DFT results

[r2SCAN+rVV10] La4SiAs2S (P2/m, no. 10): volume-specific absorption cross-section σ_abs/V of a small sphere in H₂O (400–700 nm) = 13 μm²/μm³, volume-specific absorption cross-section σ_abs/V of a small sphere in H₂O (700–1350 nm) = 7.9 μm²/μm³
[r2SCAN] Pt2HfIn intermetallic (P63/mmc, no. 194): volume-specific absorption cross-section σ_abs/V of a small sphere in H₂O (400–700 nm) = 11 μm²/μm³, volume-specific absorption cross-section σ_abs/V of a small sphere in H₂O (700–1350 nm) = 7.4 μm²/μm³
[r2SCAN] Hf2RhCu3 intermetallic (P4mm, no. 99): volume-specific absorption cross-section σ_abs/V of a small sphere in H₂O (400–700 nm) = 9.7 μm²/μm³, volume-specific absorption cross-section σ_abs/V of a small sphere in H₂O (700–1350 nm) = 6.2 μm²/μm³
[r2SCAN] Ca5Al4 intermetallic (C2/m, no. 12): volume-specific absorption cross-section σ_abs/V of a small sphere in H₂O (400–700 nm) = 32 μm²/μm³, volume-specific absorption cross-section σ_abs/V of a small sphere in H₂O (700–1350 nm) = 6.3 μm²/μm³
[r2SCAN] ErNiB4 (I4/mmm): volume-specific absorption cross-section σ_abs/V of a small sphere in H₂O (400–700 nm) = 18 μm²/μm³, volume-specific absorption cross-section σ_abs/V of a small sphere in H₂O (700–1350 nm) = 6.2 μm²/μm³
[r2SCAN] Mg5ZnIn8 intermetallic (I-4, no. 82): volume-specific absorption cross-section σ_abs/V of a small sphere in H₂O (400–700 nm) = 5.9 μm²/μm³, volume-specific absorption cross-section σ_abs/V of a small sphere in H₂O (700–1350 nm) = 1.6 μm²/μm³
[r2SCAN] Ag3SeS (C2/m, no. 12): volume-specific absorption cross-section σ_abs/V of a small sphere in H₂O (400–700 nm) = 10 μm²/μm³, volume-specific absorption cross-section σ_abs/V of a small sphere in H₂O (700–1350 nm) = 8.9 μm²/μm³
[r2SCAN] CuGe2SiAs4 (Fmm2): volume-specific absorption cross-section σ_abs/V of a small sphere in H₂O (400–700 nm) = 8.9 μm²/μm³, volume-specific absorption cross-section σ_abs/V of a small sphere in H₂O (700–1350 nm) = 5.8 μm²/μm³
[r2SCAN+rVV10] Sr3CaSb2 (strontium calcium antimonide) (Immm, no. 71): volume-specific absorption cross-section σ_abs/V of a small sphere in H₂O (400–700 nm) = 7.1 μm²/μm³, volume-specific absorption cross-section σ_abs/V of a small sphere in H₂O (700–1350 nm) = 3.3 μm²/μm³
[r2SCAN] Y2ZrIr2 intermetallic (Immm, no. 71): volume-specific absorption cross-section σ_abs/V of a small sphere in H₂O (400–700 nm) = 15 μm²/μm³, volume-specific absorption cross-section σ_abs/V of a small sphere in H₂O (700–1350 nm) = 5.4 μm²/μm³
[r2SCAN] L10 PdPt (P4/mmm): volume-specific absorption cross-section σ_abs/V of a small sphere in H₂O (400–700 nm) = 12 μm²/μm³, volume-specific absorption cross-section σ_abs/V of a small sphere in H₂O (700–1350 nm) = 2.2 μm²/μm³
[r2SCAN] TiMnPt2Ga2 intermetallic (P-3m1, no. 164): volume-specific absorption cross-section σ_abs/V of a small sphere in H₂O (400–700 nm) = 17 μm²/μm³, volume-specific absorption cross-section σ_abs/V of a small sphere in H₂O (700–1350 nm) = 6.3 μm²/μm³
[r2SCAN] BaMg10Au2 intermetallic (Fmmm, no. 69): volume-specific absorption cross-section σ_abs/V of a small sphere in H₂O (400–700 nm) = 15 μm²/μm³, volume-specific absorption cross-section σ_abs/V of a small sphere in H₂O (700–1350 nm) = 2.8 μm²/μm³
[r2SCAN] La3Pd4 intermetallic (Cmcm, no. 63): volume-specific absorption cross-section σ_abs/V of a small sphere in H₂O (400–700 nm) = 18 μm²/μm³, volume-specific absorption cross-section σ_abs/V of a small sphere in H₂O (700–1350 nm) = 6.2 μm²/μm³
[r2SCAN] DyCuSn (P63mc): volume-specific absorption cross-section σ_abs/V of a small sphere in H₂O (400–700 nm) = 13 μm²/μm³, volume-specific absorption cross-section σ_abs/V of a small sphere in H₂O (700–1350 nm) = 2.7 μm²/μm³
[r2SCAN] Mg3PtAu intermetallic (Fmmm, no. 69): volume-specific absorption cross-section σ_abs/V of a small sphere in H₂O (400–700 nm) = 22 μm²/μm³, volume-specific absorption cross-section σ_abs/V of a small sphere in H₂O (700–1350 nm) = 4.6 μm²/μm³
[r2SCAN] Ca2YRh4Sb3 (P-4m2): volume-specific absorption cross-section σ_abs/V of a small sphere in H₂O (400–700 nm) = 17 μm²/μm³, volume-specific absorption cross-section σ_abs/V of a small sphere in H₂O (700–1350 nm) = 7.1 μm²/μm³
[r2SCAN] TaMo2Cr intermetallic (F-43m, no. 216): volume-specific absorption cross-section σ_abs/V of a small sphere in H₂O (400–700 nm) = 9.0 μm²/μm³, volume-specific absorption cross-section σ_abs/V of a small sphere in H₂O (700–1350 nm) = 3.8 μm²/μm³
[r2SCAN] Hf10AuSn7 intermetallic (P-31m, no. 162): volume-specific absorption cross-section σ_abs/V of a small sphere in H₂O (400–700 nm) = 14 μm²/μm³, volume-specific absorption cross-section σ_abs/V of a small sphere in H₂O (700–1350 nm) = 5.5 μm²/μm³
[r2SCAN] Ti6P2N (C2/m, no. 12): volume-specific absorption cross-section σ_abs/V of a small sphere in H₂O (400–700 nm) = 15 μm²/μm³, volume-specific absorption cross-section σ_abs/V of a small sphere in H₂O (700–1350 nm) = 4.9 μm²/μm³
[r2SCAN] HfZr3C2Sb2 (P3m1, no. 156): volume-specific absorption cross-section σ_abs/V of a small sphere in H₂O (400–700 nm) = 17 μm²/μm³, volume-specific absorption cross-section σ_abs/V of a small sphere in H₂O (700–1350 nm) = 5.6 μm²/μm³
[r2SCAN+rVV10] Ba2ScHfS6 (barium scandium hafnium sulfide) (Fm-3m, no. 225): volume-specific absorption cross-section σ_abs/V of a small sphere in H₂O (400–700 nm) = 5.2 μm²/μm³, volume-specific absorption cross-section σ_abs/V of a small sphere in H₂O (700–1350 nm) = 1.5 μm²/μm³
[r2SCAN] ScNi2Sn intermetallic (P63/mmc, no. 194): volume-specific absorption cross-section σ_abs/V of a small sphere in H₂O (400–700 nm) = 11 μm²/μm³, volume-specific absorption cross-section σ_abs/V of a small sphere in H₂O (700–1350 nm) = 5.3 μm²/μm³
[r2SCAN] Zr3NiAl2N (zirconium nickel aluminum nitride) (Fd-3m, no. 227): volume-specific absorption cross-section σ_abs/V of a small sphere in H₂O (400–700 nm) = 16 μm²/μm³, volume-specific absorption cross-section σ_abs/V of a small sphere in H₂O (700–1350 nm) = 5.2 μm²/μm³
[r2SCAN] MgPd2Al (P4/mmm): volume-specific absorption cross-section σ_abs/V of a small sphere in H₂O (400–700 nm) = 37 μm²/μm³, volume-specific absorption cross-section σ_abs/V of a small sphere in H₂O (700–1350 nm) = 1.7 μm²/μm³
[r2SCAN] Sr2Rh3CuZn4 intermetallic (P-4m2, no. 115): volume-specific absorption cross-section σ_abs/V of a small sphere in H₂O (400–700 nm) = 21 μm²/μm³, volume-specific absorption cross-section σ_abs/V of a small sphere in H₂O (700–1350 nm) = 5.6 μm²/μm³
[r2SCAN] ScAg6Si2 (scandium silver silicide) (P4/mmm, no. 123): volume-specific absorption cross-section σ_abs/V of a small sphere in H₂O (400–700 nm) = 21 μm²/μm³, volume-specific absorption cross-section σ_abs/V of a small sphere in H₂O (700–1350 nm) = 5.1 μm²/μm³
[r2SCAN] FeNi4 intermetallic (Immm, no. 71): volume-specific absorption cross-section σ_abs/V of a small sphere in H₂O (400–700 nm) = 12 μm²/μm³, volume-specific absorption cross-section σ_abs/V of a small sphere in H₂O (700–1350 nm) = 4.0 μm²/μm³
[r2SCAN] VMoB3 (vanadium molybdenum boride) (Cmcm, no. 63): volume-specific absorption cross-section σ_abs/V of a small sphere in H₂O (400–700 nm) = 16 μm²/μm³, volume-specific absorption cross-section σ_abs/V of a small sphere in H₂O (700–1350 nm) = 3.9 μm²/μm³
[r2SCAN] Nb4MoRu3 intermetallic (Pmmm, no. 47): volume-specific absorption cross-section σ_abs/V of a small sphere in H₂O (400–700 nm) = 7.7 μm²/μm³, volume-specific absorption cross-section σ_abs/V of a small sphere in H₂O (700–1350 nm) = 3.7 μm²/μm³
[r2SCAN] Sr3Mg2Au3Sn intermetallic (Amm2, no. 38): volume-specific absorption cross-section σ_abs/V of a small sphere in H₂O (400–700 nm) = 28 μm²/μm³, volume-specific absorption cross-section σ_abs/V of a small sphere in H₂O (700–1350 nm) = 6.3 μm²/μm³
[r2SCAN] La3Si2O (C2/c, no. 15): volume-specific absorption cross-section σ_abs/V of a small sphere in H₂O (400–700 nm) = 15 μm²/μm³, volume-specific absorption cross-section σ_abs/V of a small sphere in H₂O (700–1350 nm) = 5.7 μm²/μm³